Crystal, Space group, Case, Method, Result
titanium monosilicide, "Cmmm, no. 65", "(100) slab, film 10.9 angstroms in thickness", GGA-PBEsol, "near-Fermi-level density of states (DOS, window half-width ≈ 0.2 eV) 0.642 states/eV per atom"
TiBrCl, "P4/nmm, no. 129", "(100) slab, film 6.9 angstroms in thickness", GGA-PBE, maximum local spin moment 1.462 Bohr magnetons
HfO2, P42/nmc, under +3% of biaxial strain in the (001) plane, GGA-PBEsol, lattice constant a 3.659 angstrom; c 5.091 angstrom
TaW2CN2, "Amm2, no. 38", "(010) slab, film 8.8 angstroms in thickness", GGA-PBE, E_vac − E_F 4.62 eV
ordered Hf0.5Ti0.5Si, "Pmc21, no. 26", -, GGA-PBE, lattice constant a 3.718 angstrom; lattice constant b 5.146 angstrom; c 6.751 angstrom
MoGeSi, "I4mm, no. 107", "(110) slab, film 4.6 angstroms in thickness", GGA-PBE, "near-Fermi-level density of states (DOS, window half-width ≈ 0.2 eV) 0.742 states/eV per atom"
ordered InSe0.75S0.25, "Pm, no. 6", -, PET-MAD-S 1.6+D3(BJ) (machine-learned potential), B_0 33 GPa
Cu2In2STe3, C2, -, GGA-PBE, average nearest-neighbor distance around Te (CN = 4) 2.728 angstrom